Computed values

| compound | space group | system | functional | remark | energy difference ΔE with respect to the unstrained lattice [meV/atom] |
|---|---|---|---|---|---|
| monoclinic Ga1 In3 N6 Sc2 | Cm | ε_biax = +2.4% in the (001) plane, all other strains zero | PBEsol | doubtful | 17.19 |